First-principles data

formula, symmetry, case, functional, result
Sc2Ir3PdSi4, P-4m2, on the lattice of La2Ir3PdSi4, SevenNet-0 (machine-learned potential), elastic stiffness constant C11 97.78 GPa; elastic stiffness constant C12 54.91 GPa; elastic stiffness constant C13 86.58 GPa; elastic stiffness constant C33 157.4 GPa; elastic stiffness constant C44 12.69 GPa
Ti5In4Ga, P4/mmm, -, DFT-PBEsol, formation energy per atom -0.28 eV atom⁻¹
Cu2MoCl6, R-3, +0.75% biaxial strain in the (0001) plane, r2SCAN+D3(BJ), cell length a 6.249 Å; c-axis lattice parameter 17.32 Å; mass per unit volume 3.705 g/cc; average nearest-neighbor distance 2.237 Å; minimum distance from Cl to its nearest neighbors 2.215 Å; maximum distance from Cl to its first-shell neighbors 2.412 Å
SbAlF6, R-3, -, DFT-PBEsol, formation energy per atom -2.87 eV atom⁻¹
K2ZrBr5Cl, I4mm, -, hybrid DFT (HSE06), formation energy per atom -1.85 eV atom⁻¹
Na4UO5, I4/m, +0.75% uniaxial strain along [001], r2SCAN0, theoretical E_g^dir 5.119 eV
ScV2, P6/mmm, -, DFT (r2SCAN), bulk modulus 123 GPa
InYSe2, Cccm, -, hybrid DFT (HSE06), D(E) averaged from about 0.2 eV below to about 0.2 eV above E_F 0.224 states/eV per atom